HSE06 predicts that a Vac(S) (q = 0) center (site 2 of 6) in HgCd2Mg3S6 in Cm (36-atom cell) has a calculated widest gap near the Fermi level of 3.004 eV and a calculated gap between filled and empty levels of 3.004 eV.